Computed values

crystal & symmetry & case & functional & remark & result \\
\hline
Ti$_5$W & #191 & - & MS0 & - & electronic density of states near the Fermi level (within about 0.2 eV) 0.994 states/eV per atom \\
CsI$_3$Zr & #194 & lattice parameters set to CsTiI$_3$ values & PBEsol & - & electronic density of states near the Fermi level (within about 0.2 eV) 0.616 states/eV per atom \\
Co$_4$PbSc$_5$ & #123 & - & HSE06 & doubtful: it relaxed to a cell whose proportions differ from the given one's by over 8% & electronic density of states near the Fermi level (within about 0.2 eV) 0.284 states/eV per atom; spin polarization around the Fermi energy 6.99 %; largest atomic spin magnetic moment 1.702 μB \\
GePt$_4$Si & #123 & - & SCAN & - & electronic density of states near the Fermi level (within about 0.2 eV) 0.261 states/eV per atom \\
In2Ga2BSb5 & R3m & - & r2SCAN & - & electronic density of states near the Fermi level (within about 0.2 eV) 0.060 states/eV per atom \\
NbCo3 & I4/mmm & - & PBEsol & - & electronic density of states near the Fermi level (within about 0.2 eV) 1.126 states/eV per atom; average electron speed at the Fermi level 2.414 10⁵ m/s; largest atomic spin magnetic moment 0.866 μB \\
MoPd4 & I4/m & +3% biaxial strain in the (001) plane & TPSS & - & electronic density of states near the Fermi level (within about 0.2 eV) 0.802 states/eV per atom \\
Ag$_5$CdZn$_2$ & #139 & - & LDA (VWN) & doubtful & electronic density of states near the Fermi level (within about 0.2 eV) 0.301 states/eV per atom \\
BaCuZn3 & Pm-3m & - & SG4 & - & electronic density of states near the Fermi level (within about 0.2 eV) 0.620 states/eV per atom; Voigt–Reuss–Hill shear modulus 28.62 GPa; Hill-averaged Young's modulus 72.81 GPa; C11 137.0 GPa; C12 11.42 GPa; C44 15.85 GPa \\
Nb3TaVN5 & Cm & -1% biaxial strain in the (001) plane & PBEsol & doubtful: the average over energy may be far from the value at the Fermi level itself, and can even change the other way & electronic density of states near the Fermi level (within about 0.2 eV) 0.145 states/eV per atom \\
CoHf$_5$Ir$_4$ & #123 & - & r2SCAN & not the ground state & electronic density of states near the Fermi level (within about 0.2 eV) 0.582 states/eV per atom; spin polarization around the Fermi energy 5.78 %; largest atomic spin magnetic moment 1.681 μB \\
Cu$_2$SnZr & #194 & biaxial ε$_∥$ = -1.2%, (0001) plane & PBEsol & - & electronic density of states near the Fermi level (within about 0.2 eV) 0.233 states/eV per atom; E(ε) − E(0) 4.316 meV/atom; mean biaxial stress (tension positive) -3.432 GPa \\
C$_3$Hf$_2$Nb$_2$ & #160 & - & PBEsol & - & electronic density of states near the Fermi level (within about 0.2 eV) 0.409 states/eV per atom \\
IrW & #65 & shear strain of +3% between the [001] and [100] directions & MGGAC & - & electronic density of states near the Fermi level (within about 0.2 eV) 0.711 states/eV per atom; average electron speed at the Fermi level 4.029 10⁵ m/s \\
Ga$_2$LaPd$_2$Pt & #65 & biaxial ε$_∥$ = -3.6%, (010) plane & LAK & - & electronic density of states near the Fermi level (within about 0.2 eV) 0.527 states/eV per atom \\
As$_2$NiSrV & #119 & - & PBEsol+SOC & - & electronic density of states near the Fermi level (within about 0.2 eV) 0.494 states/eV per atom; largest atomic spin magnetic moment 1.089 μB; magnitude of the largest atomic orbital magnetic moment 0.009 μB \\